Calculated properties

At the PBEsol level, CoNiSi4 in P4/mmm, tetragonal shows a unit-cell parameter a of 3.774 Å, a lattice constant c of 5.364 Å, a density of 4.998 g cm⁻³, an average nearest-neighbor distance of 2.307 Å and an average nearest-neighbor distance around Ni (CN = 8) of 2.328 Å.
According to r2SCAN, a sheet of SnGeSSe3 (remark: doubtful) has an electron affinity of 5.52 eV.
At the PBEsol level, the point defect V_N× (next to 6 Al) in ordered Al0.75Ga0.25N in Pm-3m, cubic (32-site supercell) shows a mean radial shift ⟨Δr⟩ of the defect's first neighbours (negative if inward) of 0.029 Å and a greatest distance moved by any host atom of 0.029 Å.
According to PBE+D3, the (110) surface plane of zinc-blende cadmium(II) oxide (10.9 Å thick film) has an electron affinity of 5.20 eV.